Simulation summary

r2SCAN+rVV10 run on wurtzite Al₀.₆₇Sc₀.₃₃N with 8.33% In on the cation sublattice, stress-free, one quasi-random Al28Sc16In4N48 cell (remark: not checked against measurements) finished: lattice constant a = 3.293 Å, lattice constant c = 5.071 Å
LDA run on rutile TiO2 with 1 Ca for Ti and 2 interstitial H in 8 formula units, lowest arrangement found, stress-free, space group Cm, the ideal rutile cell's axes a ≤ b (remark: not checked against measurements) finished: lattice constant a = 4.492 Å, lattice constant b = 4.806 Å, lattice constant c = 2.992 Å, volume per formula unit = 32.25 Å³, largest deviation of a cell angle from 90° = 3.2 degrees
r2SCAN+rVV10 run on O-deficient perovskite SrTiO₃ with 1 O-site vacancy and 2 O-site N per 8 f.u., lowest arrangement found, stress-free, space group Pm, pseudocubic axes a ≤ b ≤ c (remark: not checked against measurements) finished: lattice constant a = 3.900 Å, lattice constant b = 3.910 Å, lattice constant c = 3.912 Å, volume per formula unit = 59.67 Å³, mean bond angle at the anions that join octahedra = 172.8 degrees, largest deviation of a cell angle from 90° = 0.1 degrees
r2SCAN+rVV10 run on rock salt AlN with Y on 16.7% of the cation sites, stress-free, one quasi-random Al40Y8N48 cell (remark: not checked against measurements) finished: lattice constant a = 4.229 Å